DFT results

clean (110) face of GeO2 in the tetragonal rutile structure, etch step CF3I(g) → CF3 (on 1 O) + I (on 1 Ge) (CF3I breaking its C-I bond), lateral cell size: 1.07 nm²
functional: HSE06-D3(BJ)//r2SCAN+rVV10
remark: not checked against measurements; sensitive to the slab's thickness
energy of adsorption before reaction (negative = favourable): -0.76 eV
energy change on forming the product from the separated reactants: -1.92 eV

β-Si3N4(0001) with 6.0 NH2 and 6.0 NH per nm², reaction N-ZrCl2(NH2)* + NH3 → N-ZrCl(NH2)2* + HCl (co-reactant's ligand exchange; following N-H* + ZrCl4 → N-ZrCl3* + HCl and then N-ZrCl3* + NH3 → N-ZrCl2(NH2)* + HCl; the grafted Zr is bonded to one N and three NH2 of the surface), 1.50 nm² cell
functional: rev-vdW-DF2//r2SCAN+rVV10
remark: not checked against measurements
pre-reaction adsorption energy (negative = energetically favorable): -0.47 eV
reaction energy with reactants and products at infinite separation: 1.29 eV
pre-desorption reaction energy E_rxn (vs. separated reactants): -0.39 eV
desorption energy of the gas-phase product: 1.69 eV

fluorinated wurtzite ZnO(10-10) at an F density of 11.9 per square nanometre, etch step *ZnF + HF(g) → *ZnF-F + H (on 1 O), where F is shared with Zn and Zn (HF splitting its H-F bond), before the step the site Zn has bonds of 1.88, 1.93 and 1.99 (to O) and 2.05 Å (to F), 1.34 nm² slab cell
functional: HSE06-D3(BJ)//r2SCAN+rVV10
remark: not checked against measurements; the surface is metastable, as it has a lower form
energy of adsorption before reaction (negative = favourable): -0.39 eV
energy change on forming the product from the separated reactants: -0.83 eV

H-terminated Ge(001)-(2×1), reaction SiH3CH3(g) + H* → SiH2CH3* + H2(g) (exchange with a surface group; the two bonds swap partners) at a surface Sn atom next to Ge, 2.56 nm² simulation cell
functional: HSE06-D3(BJ)//r2SCAN+rVV10
remark: not checked against measurements
ΔE_ads before reaction (negative if bound): -0.36 eV
energy of the separated products relative to the separated reactants: -0.51 eV
pre-desorption reaction energy, from separated reactants to adsorbed products: -0.54 eV
desorption energy of the gaseous product: 0.03 eV

mono-F-terminated Si(111), one F per top-layer Si, etch step (*Si)SiF3 + Cl(g) → *Si• + SiClF3(g) (Cl• breaking the last Si-Si back bond; once the site has reacted with 2 F2), in-plane supercell area: 1.15 nm2
functional: rev-vdW-DF2//r2SCAN+rVV10
remark: not checked against measurements; an adsorbed atom starts beneath the surface; without the halogen atom's spin-orbit coupling
adsorption energy of the reactant in the initial state, negative when bound: -0.17 eV
ΔE (separated reactants → separated products): -2.82 eV

hydroxylated α-cristobalite SiO2(101) (single silanols, 4.9 OH/nm²), reaction O-AlEt2* + H2O2 → O-AlEt(OOH)* + C2H6 (co-reactant's ligand exchange; following O-H* + AlEt3 → O-AlEt2* + C2H6; the grafted Al is bonded to one O and one OH of the surface), computational cell spanning 1.63 nm^2
functional: HSE06-D3(BJ)//r2SCAN+rVV10
remark: not checked against measurements; includes a rearrangement of the surface
pre-reaction adsorption energy (negative = energetically favorable): -0.89 eV

hydroxylated rutile SnO2(110) with 4.7 on-top OH and 4.7 bridging OH per square nanometre, reaction O-InEt2* + H2O → O-InEt(OH)* + C2H6 (co-reactant's ligand exchange; following O-H* + InEt3 → O-InEt2* + C2H6; the grafted In is bonded to one O and one OH of the surface), 1.29 nm² simulation cell
functional: rev-vdW-DF2//r2SCAN+rVV10
remark: not checked against measurements; sensitive to the slab's thickness
ΔE_ads before reaction (negative if bound): -0.74 eV
energy of the separated products relative to the separated reactants: -0.98 eV
pre-desorption reaction energy, from separated reactants to adsorbed products: -1.20 eV
desorption energy of the gaseous product: 0.22 eV

monoclinic ZrO2(-111), bare, reaction GaMe3 → GaMe2* + Me* (dissociative adsorption), computational cell spanning 1.33 nm^2
functional: RPBE//r2SCAN+rVV10
remark: not checked against measurements
pre-reaction adsorption energy (negative = energetically favorable): 0.19 eV
E(product) − E(separated reactants): 0.29 eV

InF3 (01-12) surface, ligand transfer F* + NbCl5 → Cl* + NbFCl4, which hands Cl to a top In atom (originally bonded to 6 F), in-plane supercell area: 1.17 nm2
functional: rev-vdW-DF2//r2SCAN+rVV10
remark: not checked against measurements
adsorption energy of the reactant in the initial state, negative when bound: -1.39 eV
ΔE (separated reactants → separated products): -0.57 eV

(110) surface of germanium with every outermost atom terminated by a single hydrogen atom, etch step (*Ge)(*GeH)2Ge• + CF4(g) → (*Ge)(*GeH)2GeF + CF3(g) (the dangling bond taking F from CF4), lateral cell size: 1.36 nm²
functional: HSE06-D3(BJ)//r2SCAN+rVV10
remark: not checked against measurements
energy of adsorption before reaction (negative = favourable): -0.12 eV
ΔE_rxn with reactants and products at infinite separation: 0.74 eV
energy change on forming the adsorbed products from the separated reactants: 0.59 eV
desorption energy of the gas-phase product: 0.15 eV

adsorbate-free AlN(10-10), reaction C3H8(g) → CH(CH3)2* + H* (dissociative adsorption; CH(CH3)2 goes to the Al atom and H to the N atom) at two bonded surface atoms (bare Al and bare N), 1.23 nm² simulation cell
functional: RPBE//r2SCAN+rVV10
remark: not checked against measurements
ΔE_ads before reaction (negative if bound): 0.11 eV
E(product) − E(separated reactants): -0.71 eV

(-111) surface of β-ZrF4, ligand transfer F* + Hhfac → hfac* + HF, which hands hfac to a top Zr atom (originally bonded to 6 F), in-plane supercell area: 1.80 nm2
functional: HSE06-D3(BJ)//r2SCAN+rVV10
remark: not checked against measurements
adsorption energy of the reactant in the initial state, negative when bound: -0.88 eV
ΔE (separated reactants → separated products): -0.17 eV
energy of the adsorbed product state with respect to the separated reactants: -0.08 eV
product desorption energy: -0.09 eV

hydroxylated monoclinic HfO2(-111), with 2.3 terminal OH and 2.3 bridging OH per nm², reaction O-AlEt2* + H2O → O-AlEt(OH)* + C2H6 (co-reactant's ligand exchange; following O-H* + AlEt3 → O-AlEt2* + C2H6; the grafted Al is bonded to one O and one OH of the surface), 1.31 nm² cell
functional: rev-vdW-DF2//r2SCAN+rVV10
remark: not checked against measurements
pre-reaction adsorption energy (negative = energetically favorable): -1.29 eV
reaction energy with reactants and products at infinite separation: -2.14 eV
net energy change from isolated reactants to isolated products at the most favorable site examined: -2.19 eV
pre-desorption reaction energy E_rxn (vs. separated reactants): -2.45 eV
desorption energy of the gas-phase product: 0.31 eV

amorphous Si2N2O terminated with 1.7 NH2, 3.4 OH and 3.4 NH groups per nm², etch step (*NH)2(*O)SiF + HCl(g) → (*NH)(*O)SiClF + *NH2 (HCl breaking the Si-N back bond), reactant geometry at the Si center: r(Si-F) = 1.59 Å, r(Si-O) = 1.64 Å, r(Si-N) = 1.69, 1.71 Å, the 1.71 Å bond dissociates, in-plane cell area 1.18 nm²
functional: r2SCAN+rVV10
remark: not checked against measurements; a proton is already shared or passed in the adsorbed state; one patch of a glass that a learned potential made; one site of one small amorphous model; the surface is metastable, as it has a lower form
energy of adsorption before reaction (negative = favourable): -0.92 eV

bare TiC(100), etch step CCl4(g) → CCl3 (on 2 Ti) + Cl (on 1 Ti), where the CCl3 is held only through its Cl, with no bond from its C to the surface (CCl4 breaking its C-Cl bond), 1.21 nm² cell
functional: r2SCAN+rVV10
remark: not checked against measurements
adsorption energy of the reactant in the initial state, negative when bound: -0.72 eV
energy of the product relative to the separated reactants: -0.60 eV
reaction energy ΔE for the same dissociation step (most stable product found relative to the isolated reactants, possibly bonded differently than in the equation): -1.00 eV

hydroxylated α-Al2O3(0001) with 15.3 bridging OH/nm², reaction O-H* + FeCp2 → O-Fe(C5H5)* + CpH (first ligand exchange), 1.37 nm² simulation cell
functional: rev-vdW-DF2//r2SCAN+rVV10
remark: not checked against measurements
ΔE_ads before reaction (negative if bound): -0.65 eV
energy of the separated products relative to the separated reactants: 2.05 eV
reaction energy for the lowest-energy site found, between separated reactants and separated products: 1.65 eV
pre-desorption reaction energy, from separated reactants to adsorbed products: 1.79 eV
desorption energy of the gaseous product: 0.26 eV

LaF3 (0001) surface, ligand transfer F* + AlCl(CH3)2 → CH3* + AlFCl(CH3), which hands CH3 to a top La atom (originally bonded to 9 F; already with 1 CH3 in place of as many F), in-plane supercell area: 1.33 nm2
functional: ωB97M-V//r2SCAN+rVV10
remark: not checked against measurements
adsorption energy of the reactant in the initial state, negative when bound: -1.89 eV
energy of the adsorbed product state with respect to the separated reactants: -0.26 eV

unpassivated GaP(110) surface, etch step CH2F2(g) → CH2F (on 1 P) + F (on 1 Ga) (CH2F2 breaking its C-F bond), in-plane supercell area: 1.25 nm2
functional: r2SCAN+rVV10
remark: not checked against measurements
adsorption energy of the reactant in the initial state, negative when bound: -0.41 eV
energy of the product relative to the separated reactants: -1.33 eV

TiN(111), with a full layer of NH in the places of the next N, reaction N-H* + Ta(NMe2)5 → N-Ta(NMe2)4* + HNMe2 (first ligand exchange), 0.93 nm² cell
functional: rev-vdW-DF2//r2SCAN+rVV10
remark: not checked against measurements
ΔE_ads before reaction (negative if bound): -0.81 eV
energy of the separated products relative to the separated reactants: 0.32 eV
reaction energy for the lowest-energy site found, between separated reactants and separated products: -0.42 eV
pre-desorption reaction energy, from separated reactants to adsorbed products: 1.20 eV

amorphous form of HfOF2, ligand transfer F* + AlCl(CH3)2 → Cl* + AlF(CH3)2, which hands Cl to a top Hf atom (originally bonded to 6 F), in-plane supercell area: 1.39 nm2
functional: r2SCAN+rVV10
remark: not checked against measurements; one site of one small amorphous model
adsorption energy of the reactant in the initial state, negative when bound: -2.01 eV
ΔE (separated reactants → separated products): 0.04 eV
energy of the adsorbed product state with respect to the separated reactants: -2.17 eV
product desorption energy: 2.22 eV

otherwise clean InN(10-10), reaction NH3(g) + C2H5* → NH2* + C2H6(g) (exchange with a surface group; the molecule's H atom bonds to the surface group's C atom, and the rest of the molecule stays on the surface) at a surface In atom, a neighbouring N bears H, 1.61 nm² cell
functional: r2SCAN+rVV10
remark: not checked against measurements
ΔE_ads before reaction (negative if bound): -1.50 eV
energy of the separated products relative to the separated reactants: -0.62 eV
pre-desorption reaction energy, from separated reactants to adsorbed products: -0.34 eV

Si0.5Ge0.5(100)-2×1 with one H saturating the dangling bond of each dimer atom, etch step (*Ge)2(*GeH)SiH + H2O2(g) → (*Ge)(*GeH)SiH(OH) + *Ge(OH) (H2O2 breaking the Si-Ge back bond), site: Si, initial bonds: H 1.49 Å, Ge 2.38 Å, Ge 2.39 Å, Ge 2.45 Å, bond broken: 2.39 Å, cell area: 1.22 nm²
functional: RPBE//r2SCAN+rVV10
remark: not checked against measurements; one random arrangement of the alloy
energy of adsorption before reaction (negative = favourable): 0.11 eV
energy change on forming the product from the separated reactants: -2.81 eV

hydroxylated hexagonal La2O3(0001), with 10.0 OH per nm², reaction O-H* + Zr(NMe2)4 → O-Zr(NMe2)3* + HNMe2 (first ligand exchange), 1.20 nm² cell
functional: r2SCAN+rVV10
remark: not checked against measurements
ΔE_ads before reaction (negative if bound): -2.08 eV
energy of the separated products relative to the separated reactants: -2.31 eV
reaction energy for the lowest-energy site found, between separated reactants and separated products: -2.39 eV
pre-desorption reaction energy, from separated reactants to adsorbed products: -2.18 eV

amorphous HfF4, ligand transfer F* + TiCl4 → Cl* + TiFCl3, which hands Cl to a top Hf atom (originally bonded to 6 F), 1.39 nm² cell
functional: ωB97M-V//r2SCAN+rVV10
remark: not checked against measurements; one site of one small amorphous model
adsorption energy of the reactant in the initial state, negative when bound: -0.89 eV
ΔE (separated reactants → separated products): -0.07 eV
energy of the adsorbed product state with respect to the separated reactants: -0.86 eV
product desorption energy: 0.79 eV